Computed values

NaNd5Se8 [I-4], (100) surface by r2SCAN+rVV10 → surface energy 0.9 J/m2
Y4PbN3 [P6_3/mmc], (10-12) slab by r2SCAN → surface energy 1.4 J/m2
AuMgGd [P-62m], (0001) slab by r2SCAN → surface energy 1.1 J/m2
ZrRhCu2 [I4/mmm], (111) surface by r2SCAN+rVV10 → surface energy 2.3 J/m2
CuBiS [Pnma], (210) slab by r2SCAN → surface energy 0.3 J/m2
ZnTmCsTe3 [Cmcm], (130) slab by r2SCAN+rVV10 (remark: perhaps lowered by a distortion) → surface energy 0.4 J/m2
ZnPd9Sb2 [P4/mmm], (113) slab by r2SCAN → surface energy 1.2 J/m2
NbSe2Cl2 [P-1], (11-1) slab by r2SCAN+rVV10 → surface energy 0.2 J/m2
RhMn3N antiperovskite, (111) slab by r2SCAN → surface energy 1.9 J/m2
Zn2Os2B [Cmcm], (010) slab by r2SCAN → surface energy 1.2 J/m2
GaAg5 [P-62m], (11-20) slab by r2SCAN+rVV10 → surface energy 1.1 J/m2
ZnCd2MgSe4 [I-42m], (110) slab by r2SCAN+rVV10 → surface energy 0.5 J/m2
ordered GeTe0.5Se0.5 [R-3m], (10-17) slab by r2SCAN+rVV10 (remark: perhaps lowered by a distortion) → surface energy 0.4 J/m2
Ti2MnFe3 [P63/mmc], (11-20) surface by r2SCAN → surface energy 2.5 J/m2
Rb2LiMoCl6 [Fm-3m], (110) surface by r2SCAN+U+rVV10 → surface energy 0.3 J/m2
LuLaSe3 [Cmcm], (011) slab by r2SCAN+rVV10 → surface energy 0.7 J/m2